* monoclinic HfO2 in P21/c, In on Hf's site next to In on Hf's site, charge -1, spin 1/2, about C1 symmetry, nucleus: Hf with 7 O at 2.04 to 2.27 Å, 4.78 Å from the atom with the most spin: DD-PBE0 on HSE06 geometries (remark: this charge is never the stable one; the isotropic part lacks core polarization) isotropic ¹⁷⁷Hf hyperfine coupling a 1.60 MHz, axial ¹⁷⁷Hf hyperfine coupling b (A∥ = a + 2b) 0.67 MHz